DFT results

orthorhombic ZrTiN2Cl2 (space group Pmm2), free-standing 2D crystal, 2 layers by PBE+D3(BJ) => reciprocal of the direction-averaged inverse hole effective mass 0.320 mₑ
tetragonal TiO2 (titanium oxide) (space group P4_2/nmc) by PBE => a 3.394 angstrom, c-axis lattice parameter 5.314 angstrom, ρ 4.333 g/cm3, mean NN distance 1.895 angstrom, average nearest-neighbor distance around Ti (CN = 4) 1.895 angstrom [experiment: TiO2 (rutile, P42/mnm): density = 4.3 g/cm³]
trigonal SnGe6Pb (space group P3m1), Ga on the Ge site (Ga_Ge) (site 4 of 6), 1 in 24 by PW91 (remark: doubtful: it includes the strain energy of another functional's geometry) => substitutional energy -0.27 eV
tetragonal intermetallic Ni3Fe(100) surface (space group I4/mmm), 7.1 Å film by PBE => mean NN distance 2.447 angstrom, film thickness t from the outermost nuclear positions 5.222 angstrom, closest atom–atom distance 2.438 angstrom
orthorhombic ScIn2N3 (scandium indium nitride) (space group Cmc2_1), (100) facet, 16.0 Å film by r2SCAN => electron affinity χ 4.08 eV
monoclinic Hf3CN2(100) surface (space group C2/m), 4.9 Å film by PBE => work function 3.76 eV
rhombohedral KBrF6(11-20) surface (space group R-3), 3.8 Å film by PBEsol => electron affinity χ 4.61 eV
Bi2O2Se (space group I4/mmm), (101) surface, 3.7 Å film by PBE => electron affinity χ 3.15 eV